First-principles data

## monoclinic Ba11Ca6MgB12N24 (Cm, no. 8)
r2SCAN+rVV10 results
atomic volume: 16.4 Å³/atom